First-principles data

Task: estimate the r²SCAN result for GaHf$_4$Ni in P4/mcc, no. 124.
Answer: calculated E$_g$ 0.00 eV

Task: estimate the evGW0 result for O$_6$Ti$_2$Zr in C2/m, no. 12.
Answer: calculated E$_g$ 5.38 eV

Q: What does HSE06 give for Cd$_2$Li$_3$O$_6$Sb in C2/m, no. 12?
A: The calculated E$_g$ is 3.47 eV.

Q: What does HSE06 give for Ag$_2$MgSSe$_3$Si in Pc, no. 7?
A: The calculated E$_g$ is 2.42 eV.

Q: What does HSE06 give for Al$_7$CoO$_{32}$Ru$_8$ in P$\bar{1}$, no. 2?
A: The calculated E$_g$ is 1.69 eV.

Q: What does r²SCAN give for AgLa$_4$Te$_3$ in P2/c, no. 13?
A: The calculated E$_g$ is 0.00 eV.

Q: What does r2SCANh give for O$_{16}$Sn$_5$Sr$_4$Ti in Cm, no. 8?
A: The calculated E$_g$ is 3.52 eV.

Task: estimate the r2SCANh result for Ba$_8$Cr$_7$F$_{40}$Sb in P1, no. 1.
Answer: calculated E$_g$ 4.57 eV

Q: What does HSE06 give for Ga$_2$MgN$_4$Si in I$\bar{4}$2m, no. 121?
A: The calculated E$_g$ is 4.24 eV.

Q: What does r2SCAN+rVV10 give for AgBiPbTe$_3$ in P3m1, no. 156?
A: The calculated E$_g$ is 0.40 eV.
When AgBiPbTe3 (cubic, Fm-3m) is measured, the band gap is 0.28 eV.

Q: What does HSE06+D3 give for Zn3BeTe4 in P-43m?
A: The calculated E$_g$ is 2.76 eV.

Task: estimate the HSE06 result for ordered GeTe$_{0.25}$Se$_{0.75}$ in Pmn2$_1$, no. 31.
Answer: calculated E$_g$ 0.87 eV